Simulation summary

We ran r²SCAN+rVV10 on Y4AuTe2S (P2/m) and found that its principal component of the electric field gradient at the sulfur site is -1.02 ×10²¹ V/m², its EFG asymmetry parameter η at the S site is 0.33, its magnitude of the S quadrupole coupling constant is 1.71 MHz and its highest NQR transition frequency for S is 0.872 MHz. When HfNiPd (I4mm, no. 107) is calculated with r2SCAN, the CIE 1976 lightness is 68, the CIELAB red-green coordinate a* is 5, the colour coordinate b* is 0.00 and the C* (CIELAB color) is 5. When ScMgCo (I4mm) is calculated with r2SCAN, the CIE 1976 lightness is 77, the CIELAB red-green coordinate a* is 0.00, the colour coordinate b* is 5 and the C* (CIELAB color) is 5. When HgAs2 (C2/m, no. 12) is calculated with r²SCAN+rVV10, the ε_1 at 633 nm is 14 and the imaginary permittivity ε″ at 633 nm is 11. When Ga2Te5 (Cmc21, no. 36) is calculated with r²SCAN+rVV10, the C44 is 11.4 GPa, the C55 is 7.0 GPa and the C66 is 17.9 GPa. We ran r²SCAN+rVV10 on C11H8O4 (P-1, no. 2) and found that its formation energy is -0.31 eV per atom. We ran r2SCAN on Zn(NO3)2 (R-3, no. 148) and found that its average Bader charge of Zn is 1.47 e, its average Bader charge of N is 0.93 e and its average Bader charge of O is -0.55 e. We ran r²SCAN+rVV10 shifted to the HSE06 gap on PbIn2ThTe4 (P2/m, no. 10) and found that its RI (long-wavelength limit) is 3.74, its optical permittivity ε_opt is 14.0, its index of refraction at 589 nm is 4.82, its Δn (long-wavelength limit) is 0.199, its optical anisotropy Δn (589 nm) is 0.517 and its direct absorption onset at α = 1 μm⁻¹ is 1.39 eV.